Compound & Symmetry & Case & Theory & Remark & Lowest optical phonon at the zone centre (negative if imaginary) [cm⁻¹] \\
\hline
AlCd & Fd-3m & - & MACE-MPA-0 (machine-learned potential) & - & 100.2 \\
ordered HgS0.5Se0.5 & P3m1 & (0001) plane strained biaxially by -2% & SevenNet-0 (machine-learned potential) & - & 21.13 \\
Al2BiLaO6 & Imm2 & - & MACE-MPA-0 (machine-learned potential) & - & -55.12 \\
TiS2 (titanium disulfide) & P-3m1 & - & LDA & - & 195.0 \\
inverse Heusler AlCoMn2 & - & +2.4% biaxial (001) strain at constant perpendicular cell length & PBEsol & doubtful & 233.1 \\
ordered Sn0.25Si0.25Ge0.5 & P-4m2 & +1.2% uniaxial deformation along [001] & PBEsol & - & 43.36 \\
SnTe2 (tin ditelluride) & P-3m1 & - & PBE+D3(BJ) & - & 105.6 \\
fluorite-type CuAl2 & Fm-3m & (001) plane strained biaxially by -2% & r2SCAN & - & 271.0 \\